DFT results

Rb$_2$SSe$_2$ in Cmc2$_1$ | PBEsol | average volume per atom: 32 Å3/atom
(100) ZnMg$_3$O$_4$ surface in Imm2, 7.0 Å film | r²SCAN+D3(BJ) | surface energy σ: 1.5 J m⁻²
cuprite (cuprous oxide) | r2SCAN | E$_f$: -0.5 eV atom⁻¹ [experiment: formation enthalpy = -168.6 kJ/mol (cubic)]
Ga$_5$CoSr in P4/mmm, Al atom occupying a Ga lattice site (12-fold site), 1 in 20 | r2SCAN | cell parameter a: 4.297 Å | lattice parameter c: 6.981 Å | mean distance between the dopant and its 12 nearest neighbours: 3.060 Å | ΔV/V (per-atom volumes): -0.106 %